Calculations on ordered Mg$_{0.5}$Cd$_{0.5}$Se$_{0.5}$Te$_{0.5}$ in R3m (under biaxial strain of +2% in the (10-10) plane) with hybrid DFT (HSE06) yield an average volume per atom of 31 Å³ per atom. With r2SCAN+rVV10, we obtain for CrTe$_{5}$ in Cmcm a ΔH$_{f}$ of 0.0 eV atom⁻¹. Calculations on Na$_{3}$MnCl$_{5}$ in I4/mcm with PET-OMat-S (machine-learned potential) yield a ΔH$_{f}$ of -1.6 eV atom⁻¹. With optB88-vdW, we obtain for AgPbOBr in P4/nmm a computed band gap of 0.3 eV. With AM05, we obtain for Ni3Ga in I4/mmm an electronic density of states near the Fermi level (within about 0.2 eV) of 1.288 states/eV per atom and an average Fermi velocity of 1.830 10⁵ m/s. With DFT-LDA, we obtain for In$_{2}$GaPBi$_{2}$ in I-4m2 (remark: without LO-TO splitting) a highest-frequency Γ mode without LO–TO splitting of 279 cm^-1. With GAM, we obtain for MgPd$_{5}$Cd$_{2}$ in I4/mmm (constrained to the MgPd$_{5}$Zn$_{2}$ lattice) an electronic density of states near the Fermi level (within about 0.2 eV) of 0.249 states/eV per atom. With N12-SX, we obtain for BaAu in Pm-3m a computed band gap of 0.0 eV.